DFT results

A 2D slab of beta-GaSe (2 layers) was studied in r²SCAN+D3(BJ), where its ionization potential (IP) equals 5.77 eV. When GaSe (phase not stated) is measured, the ionisation energy is 5.4 eV.

Within LDA, a (1 0 0) slab of orthorhombic MgGeN<sub>2</sub> in Pna2<sub>1</sub> (8.2 Å film) is found to have an ionization potential (IP) of 4.95 eV.